According to r2SCAN meta-GGA, a nearest-neighbor H_i–H_i pair in InP (ground-state configuration in each charge state) has a V_rel (q = 0) of 5.8 Å^3, a lowest (most negative or least positive) strain derivative of the formation energy among defect orientations, (001) biaxial tension, q = 0 of -34 meV/%, an upper bound over defect orientations of the formation energy change per unit tensile biaxial strain in the (001) plane, defect charge 0 of -17 meV/%, a minimum ∂E_form/∂ε over orientations, uniaxial tension along [110] with lateral relaxation, charge state 0 of -17 meV/% and a strain derivative of the defect formation energy for uniaxial stress along [110] (tensile strain positive), charge state 0, maximum over defect orientations of -8 meV/%. According to r2SCAN meta-GGA, a Ga atom (neighbours O at 1.82, 1.83 and 1.85 Å; nearest metal Zn at 3.14 Å; 1.9 Å from the defect) at an O vacancy (charge +1; the missing O was bonded to 2 Ga and 1 Zn; nearest metals Ga at 1.8 Å, Ga at 1.9 Å, Zn at 2.6 Å, Ga at 3.5 Å and Ga at 3.8 Å) in amorphous Ga-Zn mixed oxide with a molar Ga-to-Zn ratio of 1:1 (remark: a learned potential made the glass; this form is never the stable one in HSE06) has a l = 0 component of the spin population in the atom's PAW augmentation sphere of 0.035 electrons, a p spin population ρp inside the atom's PAW sphere of 0.059 electrons and a d contribution to the atomic spin moment inside the PAW sphere of 0.011 electrons. According to r2SCAN-D4//ωB97X-D3(BJ), the gas-phase dissociative electron attachment e⁻ + Nb(NtBu)F3 → Nb(NtBu)F2 + F⁻ (remark: not checked against measurements) has a 0 K thermochemical limit for the reaction of 2.96 eV. According to transition-state theory on r2SCAN+rVV10, the reaction O-H* + Ru(cymene)(chd) → O-Ru(cymene)(chd·H)* (Ru(cymene)(chd) = (1,3-cyclohexadiene)(p-cymene)ruthenium) at a full inhibitor layer of (dimethylamino)trimethylsilane (bound by SiMe3(NMe2) + H* → SiC3H9* + C2H7N; 0.7 per nm²) on model SiOCH: methylated a-SiO2, 2.8 Si-CH3 nm⁻², 1.4 OH nm⁻² (supercell area 1.45 nm², p_gas = 10 Pa) (remark: not checked against measurements; from a constrained structure, not a true saddle; one patch of a glass that a learned potential made; the slab may have a lower form; with estimated vibrations) has an Arrhenius Ea of the reaction from the adsorbed state at 250 °C of 1.67 eV, a log10 of the attempt frequency for reaction from the adsorbed state in s⁻¹ at 250 °C of 11.9, a log k (base 10, k in s⁻¹) for the surface reaction from the adsorbed state at 250 °C of -4.2, a log10 of the reverse rate constant in s⁻¹ at 250 °C of 1.2 and a log10 of the site-normalised forward rate (s⁻¹) at 250 °C, reverse step neglected of -12.3.